Computed values

TlPb2BrF4 (P4/mmm) / r2SCAN shifted to the HSE06 gap + spin-orbit coupling / direct-transition absorption onset at α = 1 × 10⁴ cm⁻¹: 3.67 eV / calculated optical absorption onset relative to E_g: 0.18 eV / direct-transition absorption onset at α = 10 × 10⁴ cm⁻¹: 4.41 eV / coefficient of direct absorption for 589 nm light: 0.00 per μm / limiting efficiency of a 0.5-micrometre-thick solar cell based on the direct absorption spectrum: 0.6 %
ZnRb3Br5 (Pnma) / r2SCAN+rVV10 shifted to the HSE06 gap / direct-transition absorption onset at α = 1 × 10⁴ cm⁻¹: 5.08 eV / calculated optical absorption onset relative to E_g: 0.11 eV / direct-transition absorption onset at α = 10 × 10⁴ cm⁻¹: 5.91 eV / coefficient of direct absorption for 589 nm light: 0.00 per μm / limiting efficiency of a 0.5-micrometre-thick solar cell based on the direct absorption spectrum: 0.0 %
YNaP4O12 (P21/c) / r2SCAN shifted to the HSE06 gap / direct-transition absorption onset at α = 1 × 10⁴ cm⁻¹: 8.23 eV / calculated optical absorption onset relative to E_g: 0.51 eV / direct-transition absorption onset at α = 10 × 10⁴ cm⁻¹: 8.54 eV / coefficient of direct absorption for 589 nm light: 0.00 per μm / limiting efficiency of a 0.5-micrometre-thick solar cell based on the direct absorption spectrum: 0.0 %
Fr2ZnS2 (Ibam) / r2SCAN+rVV10 shifted to the HSE06 gap / direct-transition absorption onset at α = 1 × 10⁴ cm⁻¹: 3.34 eV / calculated optical absorption onset relative to E_g: 0.16 eV / direct-transition absorption onset at α = 10 × 10⁴ cm⁻¹: 4.34 eV / coefficient of direct absorption for 589 nm light: 0.00 per μm / limiting efficiency of a 0.5-micrometre-thick solar cell based on the direct absorption spectrum: 1.9 %
InAgAs2O7 (C2/c) / r2SCAN shifted to the HSE06 gap / direct-transition absorption onset at α = 1 × 10⁴ cm⁻¹: 3.84 eV / calculated optical absorption onset relative to E_g: 1.00 eV / direct-transition absorption onset at α = 10 × 10⁴ cm⁻¹: 5.54 eV / coefficient of direct absorption for 589 nm light: 0.00 per μm / limiting efficiency of a 0.5-micrometre-thick solar cell based on the direct absorption spectrum: 1.1 %
Er2H2IBr3 (P3m1) / r2SCAN+rVV10 shifted to the HSE06 gap (remark: 4f levels left out) / direct-transition absorption onset at α = 1 × 10⁴ cm⁻¹: 4.34 eV / calculated optical absorption onset relative to E_g: 0.23 eV / direct-transition absorption onset at α = 10 × 10⁴ cm⁻¹: 4.50 eV / coefficient of direct absorption for 589 nm light: 0.00 per μm / limiting efficiency of a 0.5-micrometre-thick solar cell based on the direct absorption spectrum: 0.0 %
Nb2MgPb3O9 (Cm) / r2SCAN shifted to the HSE06 gap / direct-transition absorption onset at α = 1 × 10⁴ cm⁻¹: 4.00 eV / calculated optical absorption onset relative to E_g: 0.63 eV / direct-transition absorption onset at α = 10 × 10⁴ cm⁻¹: 4.41 eV / coefficient of direct absorption for 589 nm light: 0.00 per μm / limiting efficiency of a 0.5-micrometre-thick solar cell based on the direct absorption spectrum: 0.1 %
Cr2AlYSr2O7 (Ima2) / r2SCAN+U shifted to the HSE06 gap / direct-transition absorption onset at α = 1 × 10⁴ cm⁻¹: 3.13 eV / calculated optical absorption onset relative to E_g: 0.00 eV / direct-transition absorption onset at α = 10 × 10⁴ cm⁻¹: 3.39 eV / coefficient of direct absorption for 589 nm light: 0.00 per μm / limiting efficiency of a 0.5-micrometre-thick solar cell based on the direct absorption spectrum: 3.2 %
Bi(AsF6)F2 (P21/m) / r2SCAN+rVV10 shifted to the HSE06 gap / direct-transition absorption onset at α = 1 × 10⁴ cm⁻¹: 6.41 eV / calculated optical absorption onset relative to E_g: 0.27 eV / direct-transition absorption onset at α = 10 × 10⁴ cm⁻¹: 7.11 eV / coefficient of direct absorption for 589 nm light: 0.00 per μm / limiting efficiency of a 0.5-micrometre-thick solar cell based on the direct absorption spectrum: 0.0 %
BaLaCuCmO5 (Cmmm) / r2SCAN shifted to the HSE06 gap / direct-transition absorption onset at α = 1 × 10⁴ cm⁻¹: 3.71 eV / calculated optical absorption onset relative to E_g: 0.41 eV / direct-transition absorption onset at α = 10 × 10⁴ cm⁻¹: 4.16 eV / coefficient of direct absorption for 589 nm light: 0.00 per μm / limiting efficiency of a 0.5-micrometre-thick solar cell based on the direct absorption spectrum: 0.4 %
churchite-(Y) (YPO4·2H2O) / r2SCAN+rVV10 shifted to the HSE06 gap / direct-transition absorption onset at α = 1 × 10⁴ cm⁻¹: 8.18 eV / calculated optical absorption onset relative to E_g: 0.38 eV / direct-transition absorption onset at α = 10 × 10⁴ cm⁻¹: 8.28 eV / coefficient of direct absorption for 589 nm light: 0.00 per μm / limiting efficiency of a 0.5-micrometre-thick solar cell based on the direct absorption spectrum: 0.0 %
C3H5KO4 (P21/c) / r2SCAN+rVV10 shifted to the HSE06 gap / direct-transition absorption onset at α = 1 × 10⁴ cm⁻¹: 7.01 eV / calculated optical absorption onset relative to E_g: 0.07 eV / direct-transition absorption onset at α = 10 × 10⁴ cm⁻¹: 7.35 eV / coefficient of direct absorption for 589 nm light: 0.00 per μm / limiting efficiency of a 0.5-micrometre-thick solar cell based on the direct absorption spectrum: 0.0 %
LiScVCl6 (P-31c) / r2SCAN+U shifted to the HSE06 gap / direct-transition absorption onset at α = 1 × 10⁴ cm⁻¹: 3.40 eV / calculated optical absorption onset relative to E_g: 0.16 eV / direct-transition absorption onset at α = 10 × 10⁴ cm⁻¹: 3.48 eV / coefficient of direct absorption for 589 nm light: 0.00 per μm / limiting efficiency of a 0.5-micrometre-thick solar cell based on the direct absorption spectrum: 1.3 %
orthorhombic SnLi4S4 / r2SCAN shifted to the HSE06 gap / direct-transition absorption onset at α = 1 × 10⁴ cm⁻¹: 3.51 eV / calculated optical absorption onset relative to E_g: 0.04 eV / direct-transition absorption onset at α = 10 × 10⁴ cm⁻¹: 3.77 eV / coefficient of direct absorption for 589 nm light: 0.00 per μm / limiting efficiency of a 0.5-micrometre-thick solar cell based on the direct absorption spectrum: 1.2 %
SnLaF7 (P21) / r2SCAN shifted to the HSE06 gap / direct-transition absorption onset at α = 1 × 10⁴ cm⁻¹: 7.99 eV / calculated optical absorption onset relative to E_g: 0.23 eV / direct-transition absorption onset at α = 10 × 10⁴ cm⁻¹: 8.75 eV / coefficient of direct absorption for 589 nm light: 0.00 per μm / limiting efficiency of a 0.5-micrometre-thick solar cell based on the direct absorption spectrum: 0.0 %
CoCsIO6 (P312) / r2SCAN shifted to the HSE06 gap / direct-transition absorption onset at α = 1 × 10⁴ cm⁻¹: 3.12 eV / calculated optical absorption onset relative to E_g: 0.01 eV / direct-transition absorption onset at α = 10 × 10⁴ cm⁻¹: 3.49 eV / coefficient of direct absorption for 589 nm light: 0.00 per μm / limiting efficiency of a 0.5-micrometre-thick solar cell based on the direct absorption spectrum: 3.0 %
Rb4Pr3BiS8 (R-3m) / r2SCAN+rVV10 shifted to the HSE06 gap (remark: 4f levels left out) / direct-transition absorption onset at α = 1 × 10⁴ cm⁻¹: 3.47 eV / calculated optical absorption onset relative to E_g: 0.37 eV / direct-transition absorption onset at α = 10 × 10⁴ cm⁻¹: 3.86 eV / coefficient of direct absorption for 589 nm light: 0.00 per μm / limiting efficiency of a 0.5-micrometre-thick solar cell based on the direct absorption spectrum: 1.3 %
K2CaV2O7 (P-1) / r2SCAN shifted to the HSE06 gap / direct-transition absorption onset at α = 1 × 10⁴ cm⁻¹: 5.08 eV / calculated optical absorption onset relative to E_g: 0.05 eV / direct-transition absorption onset at α = 10 × 10⁴ cm⁻¹: 5.34 eV / coefficient of direct absorption for 589 nm light: 0.00 per μm / limiting efficiency of a 0.5-micrometre-thick solar cell based on the direct absorption spectrum: 0.0 %
Sr2KAtO6 (R-3) / r2SCAN shifted to the HSE06 gap / direct-transition absorption onset at α = 1 × 10⁴ cm⁻¹: 3.63 eV / calculated optical absorption onset relative to E_g: 0.54 eV / direct-transition absorption onset at α = 10 × 10⁴ cm⁻¹: 4.23 eV / coefficient of direct absorption for 589 nm light: 0.00 per μm / limiting efficiency of a 0.5-micrometre-thick solar cell based on the direct absorption spectrum: 0.7 %
MnZnY2O6 (P21/c) / r2SCAN+U shifted to the HSE06 gap / direct-transition absorption onset at α = 1 × 10⁴ cm⁻¹: 3.84 eV / calculated optical absorption onset relative to E_g: 0.28 eV / direct-transition absorption onset at α = 10 × 10⁴ cm⁻¹: 4.00 eV / coefficient of direct absorption for 589 nm light: 0.00 per μm / limiting efficiency of a 0.5-micrometre-thick solar cell based on the direct absorption spectrum: 0.2 %
K3CrCO7P (P21/m) / r2SCAN+U shifted to the HSE06 gap / direct-transition absorption onset at α = 1 × 10⁴ cm⁻¹: 5.53 eV / calculated optical absorption onset relative to E_g: 1.52 eV / direct-transition absorption onset at α = 10 × 10⁴ cm⁻¹: 7.02 eV / coefficient of direct absorption for 589 nm light: 0.00 per μm / limiting efficiency of a 0.5-micrometre-thick solar cell based on the direct absorption spectrum: 0.0 %
Gd3YV4O16 (C222) / r2SCAN shifted to the HSE06 gap / direct-transition absorption onset at α = 1 × 10⁴ cm⁻¹: 4.80 eV / calculated optical absorption onset relative to E_g: 0.30 eV / direct-transition absorption onset at α = 10 × 10⁴ cm⁻¹: 5.21 eV / coefficient of direct absorption for 589 nm light: 0.00 per μm / limiting efficiency of a 0.5-micrometre-thick solar cell based on the direct absorption spectrum: 0.0 %
Zn2SrCs2Se4 (C2/m) / r2SCAN+rVV10 shifted to the HSE06 gap / direct-transition absorption onset at α = 1 × 10⁴ cm⁻¹: 3.06 eV / calculated optical absorption onset relative to E_g: 0.21 eV / direct-transition absorption onset at α = 10 × 10⁴ cm⁻¹: 4.04 eV / coefficient of direct absorption for 589 nm light: 0.00 per μm / limiting efficiency of a 0.5-micrometre-thick solar cell based on the direct absorption spectrum: 4.4 %
Mn(SO2)2(AsF6)2 (Fdd2) / r2SCAN+U shifted to the HSE06 gap / direct-transition absorption onset at α = 1 × 10⁴ cm⁻¹: 4.36 eV / calculated optical absorption onset relative to E_g: 0.07 eV / direct-transition absorption onset at α = 10 × 10⁴ cm⁻¹: 5.42 eV / coefficient of direct absorption for 589 nm light: 0.00 per μm / limiting efficiency of a 0.5-micrometre-thick solar cell based on the direct absorption spectrum: 0.0 %
PdCuP2O7 (C2) / r2SCAN shifted to the HSE06 gap / direct-transition absorption onset at α = 1 × 10⁴ cm⁻¹: 3.31 eV / calculated optical absorption onset relative to E_g: 0.07 eV / direct-transition absorption onset at α = 10 × 10⁴ cm⁻¹: 3.91 eV / coefficient of direct absorption for 589 nm light: 0.00 per μm / limiting efficiency of a 0.5-micrometre-thick solar cell based on the direct absorption spectrum: 2.0 %
C11H8CdClN3S (P-1) / r2SCAN+rVV10 shifted to the HSE06 gap / direct-transition absorption onset at α = 1 × 10⁴ cm⁻¹: 3.72 eV / calculated optical absorption onset relative to E_g: 0.12 eV / direct-transition absorption onset at α = 10 × 10⁴ cm⁻¹: 3.98 eV / coefficient of direct absorption for 589 nm light: 0.00 per μm / limiting efficiency of a 0.5-micrometre-thick solar cell based on the direct absorption spectrum: 0.5 %
NbCu2KS4 (Ama2) / r2SCAN shifted to the HSE06 gap / direct-transition absorption onset at α = 1 × 10⁴ cm⁻¹: 2.91 eV / calculated optical absorption onset relative to E_g: 0.19 eV / direct-transition absorption onset at α = 10 × 10⁴ cm⁻¹: 3.20 eV / coefficient of direct absorption for 589 nm light: 0.00 per μm / limiting efficiency of a 0.5-micrometre-thick solar cell based on the direct absorption spectrum: 5.4 %
Bi2CsBr7 (P-1) / r2SCAN shifted to the HSE06 gap + spin-orbit coupling / direct-transition absorption onset at α = 1 × 10⁴ cm⁻¹: 2.93 eV / calculated optical absorption onset relative to E_g: 0.07 eV / direct-transition absorption onset at α = 10 × 10⁴ cm⁻¹: 2.94 eV / coefficient of direct absorption for 589 nm light: 0.00 per μm / limiting efficiency of a 0.5-micrometre-thick solar cell based on the direct absorption spectrum: 5.3 %
ScCa2NaCl8 (P2/m) / r2SCAN+rVV10 shifted to the HSE06 gap / direct-transition absorption onset at α = 1 × 10⁴ cm⁻¹: 5.40 eV / calculated optical absorption onset relative to E_g: 0.04 eV / direct-transition absorption onset at α = 10 × 10⁴ cm⁻¹: 5.58 eV / coefficient of direct absorption for 589 nm light: 0.00 per μm / limiting efficiency of a 0.5-micrometre-thick solar cell based on the direct absorption spectrum: 0.0 %
NpTl2O4 (I4/mmm) / r2SCAN shifted to the HSE06 gap / direct-transition absorption onset at α = 1 × 10⁴ cm⁻¹: 3.79 eV / calculated optical absorption onset relative to E_g: 0.98 eV / direct-transition absorption onset at α = 10 × 10⁴ cm⁻¹: 3.95 eV / coefficient of direct absorption for 589 nm light: 0.00 per μm / limiting efficiency of a 0.5-micrometre-thick solar cell based on the direct absorption spectrum: 0.8 %
Nd2Ti2O7 (P21) / r2SCAN shifted to the HSE06 gap (remark: 4f levels left out) / direct-transition absorption onset at α = 1 × 10⁴ cm⁻¹: 4.66 eV / calculated optical absorption onset relative to E_g: 0.11 eV / direct-transition absorption onset at α = 10 × 10⁴ cm⁻¹: 5.08 eV / coefficient of direct absorption for 589 nm light: 0.00 per μm / limiting efficiency of a 0.5-micrometre-thick solar cell based on the direct absorption spectrum: 0.0 %
Al2MgSe4 (I-4) / r2SCAN+rVV10 shifted to the HSE06 gap / direct-transition absorption onset at α = 1 × 10⁴ cm⁻¹: 3.85 eV / calculated optical absorption onset relative to E_g: 0.07 eV / direct-transition absorption onset at α = 10 × 10⁴ cm⁻¹: 4.52 eV / coefficient of direct absorption for 589 nm light: 0.00 per μm / limiting efficiency of a 0.5-micrometre-thick solar cell based on the direct absorption spectrum: 0.2 %